Calculated properties

Crystal & System & Method & Remark & Result \\
\hline
bare Ir(111) surface & reaction Ru(tmm)(CO)3 → C7H5O3Ru* + H* (by C-H scission; Ru(tmm)(CO)3 = tricarbonyl(trimethylenemethane)ruthenium), 1.02 nm² cell & rev-vdW-DF2//r²SCAN+rVV10 & not checked against measurements & reaction energy from the separated reactants to the adsorbed products -2.75 eV \\
Ga atom inserted into amorphous AlN & charge +2, Fermi level at mid-gap, mean over cells' lowest sites & HSE06 on r²SCAN geometries & not checked against measurements; a learned potential made the glass; charge or spin leaves the guest in some cells & E$_{sol}$ vs. isolated Ga atom -0.72 eV \\
the reaction C2* → 2 C* on Si-terminated tetragonal WSi2(112) & - & rev-vdW-DF2 & this method missed its lab check; the surface itself rearranges & E$_{TS}$ − E$_{IS}$, with the adsorbed reactant as initial state 1.76 eV \\
H substitutional at the S site of freestanding single-layer 2H-WS$_{2}$ & - & r²SCAN+rVV10 & such values missed their lab check & (+1/0) defect level above the top of the valence band 0.55 eV; (+1/0) defect level below the bottom of the conduction band 1.42 eV; defect level ε(+1/0) with respect to the vacuum level -5.40 eV; (0/-1) defect level above the top of the valence band 1.66 eV; (0/-1) defect level below the bottom of the conduction band 0.32 eV; defect level ε(0/-1) with respect to the vacuum level -4.29 eV \\